DFT results

compound, system, method, remark, result
wurtzite AlN with Mg on 18.8% of the cation sites and compensating vacancies on 6.25% of the N sites, "stress-free, one quasi-random Al39Mg9N45 cell, single domain", r2SCAN, not checked against measurements, "piezoelectric constant e33 1.85 C/m²; piezoelectric constant e31 -0.55 C/m²; piezoelectric constant e15 -0.30 C/m²; piezoelectric constant e31,f of a clamped film -1.29 C/m²"
polar orthorhombic (Pca21) HfO2 with Ba on 3.12% of the cation sites and compensating vacancies on 1.56% of the O sites, "film orientation (111), biaxial strain +2%, alloy model: one Hf31BaO63 SQS, domain state: single, tensor axes: 1 = long axis, 3 = P direction from the fluorite reference", LDA, not checked against measurements, piezoelectric constant e33 -1.35 C/m²; piezoelectric constant e31 -1.81 C/m²; piezoelectric constant e32 -1.58 C/m²; piezoelectric constant e15 -0.33 C/m²; piezoelectric constant e24 0.60 C/m²
wurtzite-structure AlN containing 8.33 at.% calcium and 8.33 at.% titanium relative to total cations, "single-domain (0001) epitaxial film, 0% biaxial strain, alloy modeled by one Al40Ca4Ti4N48 SQS", PBEsol, not checked against measurements, "piezoelectric constant e33 1.78 C/m²; piezoelectric constant e31 -0.59 C/m²; piezoelectric constant e15 -0.34 C/m²; piezoelectric constant e31,f of a clamped film -1.35 C/m²"
polar orthorhombic (Pca21) HfO2 with Ce on 6.25% of the cation sites, "film orientation (001), biaxial strain +2%, alloy model: one Hf30Ce2O64 SQS, domain state: single, tensor axes: 1 = long axis, 3 = P direction from the fluorite reference", r2SCAN, not checked against measurements, piezoelectric constant e33 -2.14 C/m²; piezoelectric constant e31 -3.53 C/m²; piezoelectric constant e32 -1.97 C/m²; piezoelectric constant e15 -0.66 C/m²; piezoelectric constant e24 0.37 C/m²
wurtzite-structure GaN containing 12.5 at.% beryllium and 12.5 at.% hafnium relative to total cations, "σ = 0, monodomain, single SQS configuration, Ga36Be6Hf6N48", r2SCAN, not checked against measurements, "piezoelectric constant e33 1.66 C/m²; piezoelectric constant e31 -0.53 C/m²; piezoelectric constant e15 -0.19 C/m²; piezoelectric constant e31,f of a clamped film -1.20 C/m²"
La-doped wurtzite Al0.67Sc0.33N with La on 8.33% of cation sites, "σ = 0, monodomain, single SQS configuration, Al28Sc16La4N48", r2SCAN+rVV10, not checked against measurements, "piezoelectric constant e33 2.40 C/m²; piezoelectric constant e31 -0.63 C/m²; piezoelectric constant e15 -0.43 C/m²; piezoelectric constant e31,f of a clamped film -1.99 C/m²"
wurtzite AlN with La on 16.7% of the cation sites, "stress-free, one quasi-random Al40La8N48 cell, single domain", HSE06, not checked against measurements, "piezoelectric constant e33 1.19 C/m²; piezoelectric constant e31 -0.60 C/m²; piezoelectric constant e15 -0.54 C/m²; piezoelectric constant e31,f of a clamped film -1.00 C/m²"
"HfO2 in the polar orthorhombic Pca2_1 structure with Al replacing 6.25% and Si replacing 3.12% of the cations, charge-balanced by vacancies on 1.56% of the O sites", "mechanically free, single Hf29Al2SiO63 SQS, monodomain, long axis as 1, polarization as 3, sign of P taken from the fluorite reference", r2SCAN+rVV10, not checked against measurements, piezoelectric constant e33 -1.66 C/m²; piezoelectric constant e31 -1.98 C/m²; piezoelectric constant e32 -1.55 C/m²; piezoelectric constant e15 -0.50 C/m²; piezoelectric constant e24 0.83 C/m²
Gd-doped wurtzite GaN with Gd on 8.33% of cation sites, "single-domain (0001) epitaxial film, 0% biaxial strain, alloy modeled by one Ga44Gd4N48 SQS", LDA, not checked against measurements, "piezoelectric constant e33 1.09 C/m²; piezoelectric constant e31 -0.52 C/m²; piezoelectric constant e15 -0.33 C/m²; piezoelectric constant e31,f of a clamped film -0.89 C/m²"
Y-doped wurtzite Al0.67Sc0.33N with Y on 16.7% of cation sites, "single-domain (0001) epitaxial film, +2% biaxial strain, alloy modeled by one Al24Sc16Y8N48 SQS", PBEsol, not checked against measurements, "piezoelectric constant e33 3.99 C/m²; piezoelectric constant e31 -0.84 C/m²; piezoelectric constant e15 -0.12 C/m²; piezoelectric constant e31,f of a clamped film -4.77 C/m²"
wurtzite AlN with Be on 4.17% of the cation sites and Ge on 4.17% of the cation sites, "stress-free, one quasi-random Al44Be2Ge2N48 cell, single domain", PBEsol, not checked against measurements, "piezoelectric constant e33 1.53 C/m²; piezoelectric constant e31 -0.61 C/m²; piezoelectric constant e15 -0.32 C/m²; piezoelectric constant e31,f of a clamped film -1.06 C/m²"
polar orthorhombic (Pca21) Hf0.5Zr0.5O2 with Ga on 9.38% of the cation sites and V on 9.38% of the cation sites, "mechanically free, single Hf13Zr13Ga3V3O64 SQS, monodomain, long axis as 1, polarization as 3, sign of P taken from the fluorite reference", LDA, not checked against measurements, piezoelectric constant e33 -1.84 C/m²; piezoelectric constant e31 -1.72 C/m²; piezoelectric constant e32 -2.11 C/m²; piezoelectric constant e15 -0.09 C/m²; piezoelectric constant e24 0.86 C/m²
Pca2_1 ZrO2:Sc with 6.25% Sc on the cation sublattice and 1.56% compensating plus 3.12% uncompensated V_O on the O sublattice, "mechanically free, single Zr30Sc2O61 SQS, monodomain, long axis as 1, polarization as 3, sign of P taken from the fluorite reference", LDA, not checked against measurements, piezoelectric constant e33 -2.14 C/m²; piezoelectric constant e31 -0.83 C/m²; piezoelectric constant e32 -1.57 C/m²; piezoelectric constant e15 -0.09 C/m²; piezoelectric constant e24 0.76 C/m²
wurtzite-structure GaN containing 8.33 at.% calcium and 8.33 at.% zirconium relative to total cations, "single-domain (0001) epitaxial film, -2% biaxial strain, alloy modeled by one Ga40Ca4Zr4N48 SQS", r2SCAN, not checked against measurements, "piezoelectric constant e33 0.69 C/m²; piezoelectric constant e31 -0.59 C/m²; piezoelectric constant e15 -0.43 C/m²; piezoelectric constant e31,f of a clamped film -0.83 C/m²"
wurtzite AlN with Sr on 25% of the cation sites and Ti on 25% of the cation sites, "stress-free, one quasi-random Al24Sr12Ti12N48 cell, single domain", HSE06, not checked against measurements, "piezoelectric constant e33 1.43 C/m²; piezoelectric constant e31 -0.28 C/m²; piezoelectric constant e15 -0.25 C/m²; piezoelectric constant e31,f of a clamped film -0.99 C/m²"
polar orthorhombic (Pca21) ZrO2 with Ti on 6.25% of the cation sites, "mechanically free, single Zr30Ti2O64 SQS, monodomain, long axis as 1, polarization as 3, sign of P taken from the fluorite reference", PBEsol, not checked against measurements, piezoelectric constant e33 -1.93 C/m²; piezoelectric constant e31 -2.52 C/m²; piezoelectric constant e32 -2.32 C/m²; piezoelectric constant e15 -0.46 C/m²; piezoelectric constant e24 0.73 C/m²
wurtzite-structure GaN containing 25 at.% magnesium and 8.33 at.% tungsten relative to total cations, "σ = 0, monodomain, single SQS configuration, Ga32Mg12W4N48", r2SCAN+rVV10, not checked against measurements, "piezoelectric constant e33 1.03 C/m²; piezoelectric constant e31 -0.37 C/m²; piezoelectric constant e15 -0.26 C/m²; piezoelectric constant e31,f of a clamped film -0.72 C/m²"
"nitrogen-doped polar orthorhombic Hf0.5Zr0.5O2 (space group Pca2_1), N on 3.12% of anion sites, compensating V_O on 1.56% of O sites", "film orientation (001), biaxial strain +2%, alloy model: one Hf16Zr16O61N2 SQS, domain state: single, tensor axes: 1 = long axis, 3 = P direction from the fluorite reference", r2SCAN+rVV10, not checked against measurements, piezoelectric constant e33 -1.77 C/m²; piezoelectric constant e31 -2.55 C/m²; piezoelectric constant e32 -1.73 C/m²; piezoelectric constant e15 -0.47 C/m²; piezoelectric constant e24 0.50 C/m²
wurtzite-structure GaN containing 12.5 at.% lithium and 25 at.% silicon relative to total cations, "σ = 0, monodomain, single SQS configuration, Ga30Si12Li6N48", r2SCAN, not checked against measurements, "piezoelectric constant e33 0.71 C/m²; piezoelectric constant e31 -0.34 C/m²; piezoelectric constant e15 -0.23 C/m²; piezoelectric constant e31,f of a clamped film -0.50 C/m²"
wurtzite Zn0.67Mg0.33O with In on 8.33% of the cation sites and compensating vacancies on 4.17% of the cation sites, "stress-free, one quasi-random Zn26Mg16In4O48 cell, single domain", LDA, not checked against measurements, "piezoelectric constant e33 2.49 C/m²; piezoelectric constant e31 -0.52 C/m²; piezoelectric constant e15 -0.38 C/m²; piezoelectric constant e31,f of a clamped film -2.89 C/m²"
"polar orthorhombic (Pca2_1) ZrO2, Sn on 3.12% of cation sites, uncompensated O vacancies on 3.12% of O sites", "mechanically free, single Zr31SnO62 SQS, monodomain, long axis as 1, polarization as 3, sign of P taken from the fluorite reference", HSE06, not checked against measurements, piezoelectric constant e33 -1.55 C/m²; piezoelectric constant e31 -2.17 C/m²; piezoelectric constant e32 -2.08 C/m²; piezoelectric constant e15 -0.44 C/m²; piezoelectric constant e24 0.64 C/m²
Gd-doped wurtzite Al0.75Sc0.25N with Gd on 16.7% of cation sites, "σ = 0, monodomain, single SQS configuration, Al28Sc12Gd8N48", PBEsol, not checked against measurements, "piezoelectric constant e33 2.52 C/m²; piezoelectric constant e31 -0.74 C/m²; piezoelectric constant e15 -0.33 C/m²; piezoelectric constant e31,f of a clamped film -2.46 C/m²"
polar orthorhombic (Pca21) Hf0.5Zr0.5O2 with Ti on 6.25% of the cation sites, "film orientation (001), biaxial strain +3%, alloy model: one Hf15Zr15Ti2O64 SQS, domain state: single, tensor axes: 1 = long axis, 3 = P direction from the fluorite reference", PBEsol, not checked against measurements, piezoelectric constant e33 -2.66 C/m²; piezoelectric constant e31 -4.71 C/m²; piezoelectric constant e32 -2.62 C/m²; piezoelectric constant e15 -1.02 C/m²; piezoelectric constant e24 0.38 C/m²
polar orthorhombic (Pca21) Hf0.5Zr0.5O2 with Sr on 3.12% of the cation sites and compensating vacancies on 1.56% of the O sites, "(111) film at -1% biaxial strain, one quasi-random Zr16Hf15SrO63 cell, single domain, axis 1 the long one and 3 along the polarization as counted from fluorite", PBEsol, not checked against measurements, piezoelectric constant e33 -1.60 C/m²; piezoelectric constant e31 -1.21 C/m²; piezoelectric constant e32 -1.69 C/m²; piezoelectric constant e15 -0.18 C/m²; piezoelectric constant e24 0.67 C/m²
wurtzite GaN with Dy on 25% of the cation sites, "stress-free, one quasi-random Ga36Dy12N48 cell, single domain", LDA, not checked against measurements, "piezoelectric constant e33 1.61 C/m²; piezoelectric constant e31 -0.64 C/m²; piezoelectric constant e15 -0.34 C/m²; piezoelectric constant e31,f of a clamped film -1.40 C/m²"
"polar orthorhombic (Pca21) HfO2 with Gd on 6.25% of the cation sites, Ce on 3.12% of the cation sites and compensating vacancies on 1.56% of the O sites", "stress-free, one quasi-random Hf29Gd2CeO63 cell, single domain, axis 1 the long one and 3 along the polarization as counted from fluorite", r2SCAN+rVV10, not checked against measurements, piezoelectric constant e33 -1.36 C/m²; piezoelectric constant e31 -1.31 C/m²; piezoelectric constant e32 -1.44 C/m²; piezoelectric constant e15 -0.15 C/m²; piezoelectric constant e24 0.61 C/m²
La-doped wurtzite Al0.75Sc0.25N with La on 2.08% of cation sites, "σ = 0, monodomain, single SQS configuration, Al35Sc12LaN48", r2SCAN+rVV10, not checked against measurements, "piezoelectric constant e33 2.22 C/m²; piezoelectric constant e31 -0.70 C/m²; piezoelectric constant e15 -0.34 C/m²; piezoelectric constant e31,f of a clamped film -1.83 C/m²"
wurtzite GaN with Sr on 4.17% of the cation sites and Ti on 4.17% of the cation sites, "stress-free, one quasi-random Ga44Sr2Ti2N48 cell, single domain", HSE06, not checked against measurements, "piezoelectric constant e33 0.81 C/m²; piezoelectric constant e31 -0.37 C/m²; piezoelectric constant e15 -0.29 C/m²; piezoelectric constant e31,f of a clamped film -0.61 C/m²"
ferroelectric Pca21-phase HfO2 with uncompensated V_O (1.56% of O sites), "single-domain (001)-oriented film, 0% biaxial strain, Hf32O63 supercell, axis 1 along the long axis, axis 3 along the polarization referenced to fluorite", r2SCAN, not checked against measurements, piezoelectric constant e33 -1.38 C/m²; piezoelectric constant e31 -1.72 C/m²; piezoelectric constant e32 -1.43 C/m²; piezoelectric constant e15 -0.27 C/m²; piezoelectric constant e24 0.63 C/m²
wurtzite-structure Al0.67Sc0.33N containing 8.33 at.% zinc and 8.33 at.% hafnium relative to total cations, "σ = 0, monodomain, single SQS configuration, Al24Sc16Hf4Zn4N48", PBEsol, not checked against measurements; functionals disagree widely, piezoelectric constant e33 3.64 C/m²
polar orthorhombic (Pca21) Hf0.5Zr0.5O2 with Cr on 12.5% of the cation sites and compensating vacancies on 3.12% of the O sites, "mechanically free, single Hf14Zr14Cr4O62 SQS, monodomain, long axis as 1, polarization as 3, sign of P taken from the fluorite reference", r2SCAN+rVV10, not checked against measurements, piezoelectric constant e33 -2.13 C/m²; piezoelectric constant e31 -1.42 C/m²; piezoelectric constant e32 -1.43 C/m²; piezoelectric constant e15 -0.16 C/m²; piezoelectric constant e24 0.52 C/m²
wurtzite-structure AlN containing 16.7 at.% magnesium and 16.7 at.% titanium relative to total cations, "single-domain (0001) epitaxial film, +2% biaxial strain, alloy modeled by one Al32Mg8Ti8N48 SQS", PBEsol, not checked against measurements, "piezoelectric constant e33 2.78 C/m²; piezoelectric constant e31 -0.55 C/m²; piezoelectric constant e15 -0.13 C/m²; piezoelectric constant e31,f of a clamped film -2.50 C/m²"